| Formula | Symmetry | Theory | Result |
|---|---|---|---|
| filled skutterudite EuFe4P12 | - | r²SCAN | ħω_p 1.38 eV; RMS Fermi velocity 2.22 ×10⁵ m/s; figure of merit ρ_0λ 65.8 ×10⁻¹⁶ Ω m²; degree of transport spin polarisation 0.0 % |
| schmitterite (UTeO5) | Pbcm | r2SCAN+rVV10 | number of electrons in occupied 6d states per U atom 1.6; centroid of the occupied U 6d PDOS (E_VBM = 0) -3.39 eV; number of electrons in occupied 5f states per U atom 2.6; centroid of the occupied U 5f PDOS (E_VBM = 0) -1.82 eV; number of electrons in occupied 5s states per Te atom 1.4; centroid of the occupied Te 5s PDOS (E_VBM = 0) -7.94 eV |